Calculated properties

ScBiFe2O6 [Amm2], Vac(O)× (next to 1 Fe), 30-atom cell
functional: r2SCAN+rVV10
remark: not the ground state
total spin magnetic moment of the cell: 28 μB
largest local spin magnetic moment μ_spin: 3.808 μB